Simulation summary

hybrid DFT (HSE06) predicts that Sn substituting for Mg (site 1 of 3) in Ca6Mg5Al [C2/m] (1 in 10) has a N(E) within ~0.4 eV of EF of 0.548 states/eV per atom.
DFT (r2SCAN) predicts that the Zn_Mg defect in MgCu₅ [P6/mmm, #191] (1 out of 6) has a N(E) within ~0.4 eV of EF of 0.322 states/eV per atom.
DFT (PBEsol) predicts that Y₆SbTe₃S₂ [C2/m, #12] has a N(E) within ~0.4 eV of EF of 0.411 states/eV per atom.
HSE12s gives the Ca_La defect (site 2 of 2) in La₆IrCoPt₂ [R3, #146] (1 out of 24) a N(E) within ~0.4 eV of EF of 0.637 states/eV per atom.